Calculated properties

Crystal & Symmetry & System & Method & Remark & Result \\
\hline
amorphous 2:2:1 indium-gallium-zinc oxide & - & Ga atom (bonded to 5 O; 2.91 Å from the defect) at interstitial H (charge -1; as a hydroxyl; nearest metals Ga at 2.4 Å, Zn at 2.6 Å, Zn at 2.6 Å, In at 2.8 Å and Ga at 2.9 Å) & HSE06 on r²SCAN geometries & such values missed their lab check; a learned potential made the glass; it may ionize in a larger cell; metals trap two of the electrons, and in HSE06 such forms are almost never as stable as charge +1 & ⁷¹Ga quadrupolar coupling constant C_Q -10.2 MHz \\
Ir(acac)(CO)$_{2}$/purge/CH$_{3}$CH$_{2}$I/purge/H$_{2}$/purge sequence for thermal ALD of Ir on Ir(111) & - & doses: 10 Pa for 2 s then 100 Pa for 10 s then 100 Pa for 10 s, with 5 s purges, acac: acetylacetonate & a mean-field microkinetic model on r²SCAN+rVV10//rev-vdW-DF2 (worse than guessing on published processes) & this model missed its lab check; the model has no sink for the precursor's carbon, so any that stays limits growth; no growth of Ir, with solid C favoured; that may be false, as this functional puts deposition too far uphill & net growth per cycle of iridium at a deposition temperature of 100 °C 0.00 atoms/nm² \\
F adsorbed on clean InP(110), coverage 20.4 nm⁻² & - & reaction HF(g) → F(surface) + 1/2 H2(g), periodic surface cell, 1.47 nm² in area & r²SCAN+rVV10 & this method missed its lab check on metals; a rebuilt layer, which a real surface needn't reach & average ΔE of reaction over the coverage range from zero to the present coverage -0.68 eV \\
gas-phase reaction Hf(CH3O)(MeCp)2(CH3) + SiH3OH → Hf(OSiH3)(MeCp)2(CH3) + CH3OH & - & second reactant: a molecular model of a lone silanol, in its smallest model; surface modeled: silica & r²SCAN-D4//ωB97X-D3(BJ) & not checked against measurements & singlet TS enthalpy relative to isolated reactants (T = 298 K) -11.6 kJ mol⁻¹ \\
RuAl & Pm$\bar{3}$m, #221 & step along [001] on the (110) surface, no reconstruction, monolayer-high & LDA on rescaled PBEsol geometries & the same calculation in r2SCAN+rVV10 missed its lab check & isolated-step energy per unit length (extrapolated from terrace widths of 6.3 to 14.7 Å) -125.9 meV/Å \\
amorphous Al$_{2}$O$_{3}$ with 7.2 OH/nm² & - & reaction O-H* + Ru(EtCp)2 → O-Ru(EtCp)* + EtCpH (Ru(EtCp)2 = bis(ethylcyclopentadienyl)ruthenium) at a full inhibitor layer of butylphosphonic acid (bound by BuPO3H2 + OH* → PC4H10O3* + H2O; 5.4 per nm²), less one molecule per cell,, A = 1.11 nm², P = 10 Pa & transition-state theory on optB88-vdW//r²SCAN+rVV10 & not checked against measurements; a structure isn't fully relaxed; from a constrained structure, not a true saddle; one patch of a glass that a learned potential made; the reference layer relaxed to a lower form; the slab has a lower form; with estimated vibrations & common logarithm of the forward reaction rate coefficient (per second, from the adsorbed state) at 250 °C -50.5 \\
Co + Tc system (two neutral atoms in free space) & - & lowest state found, E(AB) − E(A) − E(B) & scalar-relativistic CCSD(T) & not checked against measurements & interaction potential at an internuclear distance of 0.3 Å 7531.9 eV; interaction potential at an internuclear distance of 0.35 Å 5049.9 eV; interaction potential at an internuclear distance of 0.4 Å 3512.9 eV; interaction potential at an internuclear distance of 0.45 Å 2502.4 eV; interaction potential at an internuclear distance of 0.5 Å 1831.8 eV; interaction potential at an internuclear distance of 0.6 Å 1003.1 eV \\
MoSi$_{2}$ & I4/mmm, #139 & Ni$_{Si}$ defect & optB86b-vdW on r²SCAN geometries & not checked against measurements; may not be converged with the cell's size & dissolution energy of Ni with elemental bulk Ni and Si as reference states 1.45 eV \\
the gas-phase reaction Ge(OtBu)2 → Ge(OH)(OtBu) + Me2C=CH2 & - & - & ωB97M(2)//PBE0-D3(BJ) & not checked against measurements & enthalpy of activation at 298 K (one step) 233.5 kJ mol⁻¹ \\
Rh & Fm$\bar{3}$m, #225 & free-standing 0.88 nm thick (111) film, number of atomic layers: 4, T: 300 K, transport axis: [10$\bar{1}$] & PBEsol on rescaled r²SCAN geometries & not checked against measurements & ballistic conductance per unit width for a Fermi level shift of -0.2 eV 22.6 G₀/nm; ballistic conductance per unit width for a Fermi level shift of -0.1 eV 22.1 G₀/nm; ballistic conductance per unit width for a Fermi level shift of +0.1 eV 20.5 G₀/nm; ballistic conductance per unit width for a Fermi level shift of +0.2 eV 20.3 G₀/nm \\
the aqueous cleavage of the Zr-O bond of Zr(OH)3-OSi(OH)3 (a cluster model of a silicate of Zr) by HF with H3O⁺ & - & 3 further explicit waters, etchant at 1 mol/L, its parts already together, a path on which the metal first binds the new group & B3LYP-D4/C-PCM & this method missed its lab check; the metal has fewer neighbors than in many solids, so may react far more easily than its film; the metal may hold too few waters; ωB97M-V's barriers on metals are below measured ones; forms with a further bridge, which can be much lower, were left out & free energy difference at 25 °C between the two points that fix the ωB97M-V barrier (upper minus lower) 67.4 kJ mol⁻¹ \\
gas-phase ion-pair formation e⁻ + SnMe3(OAc) → SnMe3⁺ + OAc⁻ + e⁻ & - & - & B2GP-PLYP-D3(BJ)//ωB97X-D3(BJ) & not checked against measurements & thermodynamic energy threshold E$_{thr}$ at 0 K 7.28 eV \\
reduced-density amorphous InGaZnO$_{4}$ (ρ = 5.24 g cm⁻³) & - & O atom (bonded to 2 In and 2 Ga; to 2 In and 1 Ga without the defect; 2.94 Å from the defect) at an O vacancy holding one H (charge -1; as H on metal; the missing O was bonded to 1 In, 1 Ga and 1 Zn; nearest metals Ga at 1.7 Å, Zn at 1.9 Å, Zn at 2.9 Å, In at 3.2 Å and In at 3.6 Å) & r²SCAN & such values missed their lab check; a learned potential made the glass; it may ionize in a larger cell; metals trap two of the electrons, and in HSE06 such forms are almost never as stable as charge +1 & ¹⁷O C_Q 2.17 MHz; η$_{Q}$ 0.85 \\
F-terminated β-Ga$_{2}$O$_{3}$(010) (11.6 F/nm²) & - & top Ga atom (originally bonded to 3 F and 2 O) carrying 3 Me2amd (the surface has 3 F fewer; Me2amd = N,N'-dimethylacetamidinate), periodic surface cell, 1.37 nm² in area & r²SCAN+rVV10 & a state is an ion pair, not a neutral adsorbed molecule; a state may be metastable; the surface is metastable, as it has a lower form & QTAIM charge of the Ga atom 1.78 e; total net charge on the ligands (Bader) -1.25 e; outward movement of the Ga atom 2.82 Å; number of bonds anchoring the gallium atom to the surface that remain 0.0 \\
P(NH$_{2}$)(g) dissociating to P(g) and NH$_{2}$(g) & - & - & r²SCAN-D4//ωB97X-D3(BJ) & not checked against measurements; a ground state's spin is unsure & 0 K bond dissociation energy 3.11 eV \\
the reaction Al(CH3CH(CH2)CH3)2* + CuI* → Al(CH3CH(CH2)CH3)2I* + Cu* on Al-terminated θ-CuAl2(001) & - & - & r²SCAN+rVV10//rev-vdW-DF2 & the same calculation in rev-vdW-DF2 missed its lab check; the barrier may be too low, as DFT didn't follow the whole path & reaction barrier referenced to the separately adsorbed reactants 0.84 eV \\
beta-Si$_{3}$N$_{4}$ & - & O$_{N}$ defect, N site, CN = 3 (Si), d$_{avg}$ = 1.74 Å, M = 1 μB (q = -2), 0 μB (q = -3), metastable at q = -2 & r²SCAN + one-dimensional multiphonon theory with HSE06 coupling & it has rearranged away from the named sites; one charge is never the lowest (negative U); from an extrapolated curve; other routes probably dominate; such values missed their lab check badly, and real capture can be far faster & direct multiphonon hole capture cross-section at 300 K, charge state -3 7.4e-22 cm² \\
α-AlF$_{3}$(01$\bar{1}$2), 5c site & - & reaction Al* + 3 F* + 2 C2H6(g) → Al vacancy + AlF(C2H5)2(g) + 2 HF(g) at a top Al atom (originally bonded to 5 F), periodic surface cell, 1.92 nm² in area & RPBE//r²SCAN+rVV10 & r2SCAN+rVV10 missed its lab check on which materials etch & overall ΔE per removed atom 7.03 eV \\
CH$_{3}$CNCH on Ni-terminated δ-Ni$_{2}$Si(100), indexed with b < a < c & - & - & optB88-vdW//rev-vdW-DF2 & the same calculation in rev-vdW-DF2 missed its lab check & energy of formation from CH$_{4}$(g), NH$_{3}$(g) and H$_{2}$(g) 3.84 eV \\
amorphous 1:1:4 indium-gallium-zinc oxide & - & Zn atom (neighbours O at 1.92, 1.93, 2.02 and 2.04 Å; nearest metal Ga at 2.88 Å; 2.36 Å from the defect) at interstitial H (charge 0; as H on metal; nearest metals Zn at 1.8 Å, Zn at 2.1 Å, Ga at 2.4 Å, Zn at 2.4 Å and Zn at 2.9 Å) & LAK on r²SCAN geometries & a learned potential made the glass; this form is never the stable one in HSE06 & s-channel spin population in the atom's projector augmented-wave sphere -0.003 electrons; n$_{p}$↑ − n$_{p}$↓ within the atomic PAW sphere -0.003 electrons; net spin of d character in the atom's projector augmented-wave sphere 0.004 electrons \\
gaseous ZrF(OH) & - & name: fluoro(hydroxo)zirconium & r²SCAN-D4//ωB97X-D3(BJ) & the singlet is spin-contaminated, so the true gap may differ much; a ground state's spin is unsure & E(singlet) − E(triplet) 0.10 eV \\
gaseous NbOF2 & - & name: difluorooxoniobium & ωB97X-D3(BJ) & - & d(Nb–O) 1.684 Å; centre-to-ligand Nb–F distance 1.884 Å; F–Nb–F valence angle 126 degrees; F–Nb–O interatomic angle 115 degrees \\
aqueous cleavage of the Si-O bond of Si(CH2SiH3)(OH)2-OSiH3 (a cluster model of a low-k film or a silane's monolayer) by F⁻ & - & 3 additional explicit water molecules, 1 M etchant, associative mechanism & PBE0-D3(BJ)/SMD//B3LYP-D4 & this method missed its lab check; the change with temperature is unreliable & per-bond log10 TST rate (rate in s⁻¹) for 1 M etchant at T = 80 °C 0.9 \\
hydrogen-covered (000$\bar{1}$) surface of 4H-SiC & - & neutral O atom on C's site, simulation box cross-sectional area: 0.98 nm2 & rev-vdW-DF2//r²SCAN+rVV10 & r2SCAN+rVV10 missed its lab check; a state is metallic, and so sensitive to the k-mesh; includes a rearrangement of the surface & segregation energy from the fifth atomic layer to the top atomic layer, with that site's H gone to the gas as ½ H2 (negative if favourable) -1.39 eV \\